Computed values

amorphous SiO2 with 4.1 OH per nm², bis(cyclopentadienyl)ruthenium adsorbed on a full inhibitor layer of bis(dimethylamino)dimethylsilane (bound by SiMe2(NMe2)2 + H* → SiC4H12N* + C2H7N; 2.1 per nm²), less one molecule per cell,, 1.45 nm² cell / transition-state theory on rev-vdW-DF2//r2SCAN+rVV10 (remark: not checked against measurements; one patch of a glass that a learned potential made; the reference layer relaxed to a lower form; the slab has a lower form; with estimated vibrations) / Ea(molecular desorption, 250 °C) in the Arrhenius rate law: 0.51 eV / common logarithm of k_des in s⁻¹ for the molecularly adsorbed species leaving intact at 150 °C: 10.2 / common logarithm of k_des in s⁻¹ for the molecularly adsorbed species leaving intact at 250 °C: 11.4 / common logarithm of k_des in s⁻¹ for the molecularly adsorbed species leaving intact at 350 °C: 12.1